Calculated properties

formula & symmetry & functional & plasma frequency [eV] & RMS Fermi velocity [×10⁵ m/s] & ρ$_0$ × λ [×10⁻¹⁶ Ω m²] & plasma frequency along the direction where it is lowest [eV] & ω$_p$,max [eV] & best-axis ρλ [×10⁻¹⁶ Ω m²] \\
\hline
ScPtCuAu & I-4m2 & r²SCAN & 4.87 & 6.32 & 14.1 & 4.33 & 5.81 & 9.37 \\